AlN, He_{i} migration, charge state 0 | CCSD(T) embedded in RPA+ (remark: this method missed its lab check) | migration barrier along [0 0 1]: 1.79 eV
Rh [Fm-3m], Ni migration by the vacancy mechanism, fcc, on Rh's site, paired with a vacancy of Rh | r²SCAN | E_mig for 3D diffusion: 1.58 eV | max. ETS over solute jumps: 1.20 eV | diffusion activation energy: 3.40 eV | formation energy of a vacancy: 1.81 eV | dopant–vacancy binding energy (positive for a bound pair): -0.02 eV
MoS2 [P63/mmc], Si_{i} migration, bulk 2H, charge state +2 | HSE | migration energy barrier Em parallel to the (0 0 1) plane: 1.29 eV
Al2O3, F_{i} migration, corundum, charge state +1 | HSE (remark: At the highest saddle the closed shell isn't the lowest electronic state; this method missed its lab check) | energy barrier for diffusion within the (0 0 1) plane: 2.73 eV
La2O3 [P-3m1], Hf_{i} migration, hexagonal, charge state +4 | HSE | migration energy barrier Em parallel to the (0 0 1) plane: 1.43 eV
SiC, O migration by the interstitial mechanism, 4H, charge 0 | HSE (remark: this method missed its lab check) | energy barrier for diffusion within the (0 0 1) plane: 3.16 eV
C, Zn_{i} migration, diamond-cubic, charge state +2 | HSE | barrier to long-range migration in 3D: 0.86 eV
CoSi2 [Fm-3m], silicon-vacancy-assisted migration of silicon-site germanium, fluorite-type | r²SCAN | E_mig for 3D diffusion: 1.91 eV | max. ETS over solute jumps: 1.53 eV
LaAlO3, W migration by the interstitial mechanism, rhombohedral, charge +2, unpaired electrons: 2 | HSE (remark: If the spin changes on the way, to 0 unpaired electrons, the barrier in r2SCAN could be as low as 1.05 eV, or lower if opposite spins part; If the spin changes on the way, to 0 unpaired electrons, the barrier in HSE06 could be as low as 1.02 eV, or lower if opposite spins part; this method missed its lab check) | migration barrier along [1 2 -1]: 1.48 eV
Y3GaO6 [Cmc21], Y migration by the vacancy mechanism, charge: 3, path: the easiest | r²SCAN on a learned potential's paths | migration barrier Em: 1.84 eV
ordered Mg0.75Cd0.25Te [P-43m], Te_{i} migration, path: the easiest | HSE06 on a learned potential's paths | migration barrier Em: 0.33 eV
AlAs, Mo_{i} migration, charge state 0 | HSE (remark: At the highest saddle the closed shell isn't the lowest electronic state; If the spin changes on the way, to 4 unpaired electrons, the barrier in r2SCAN could be as low as 2.25 eV; If the spin changes on the way, to 4 unpaired electrons, the barrier in HSE06 could be as low as 2.22 eV; If the spin changes on the way, to 2 unpaired electrons, the barrier in r2SCAN in the smaller cell could be as low as 2.72 eV) | E_mig for 3D diffusion: 3.24 eV